With r2SCAN, we obtain for Fe at an interstitial site in hexagonal WCo$_{7}$ (P-6m2, #187) a change in total magnetization of the cell upon insertion of one Fe atom of 12.28 μ_B.